Within rVV10, Ti₂SnAsTe₂ [P-4m2] is found to have a C33 of 138.4 GPa, a C44 of 35.31 GPa and a ν (Hill average) of 0.296.
BaRhCoP2 [I-4m2] was studied in PBEsol, where its C33 equals 130.7 GPa, its C44 equals 49.45 GPa, its ν (Hill average) equals 0.261, its longitudinal sound velocity v_l (polycrystalline) equals 5.052 km s⁻¹, its transverse elastic wave velocity in the polycrystal equals 2.873 km s⁻¹ and its Θ_D (elastic) equals 361.9 K.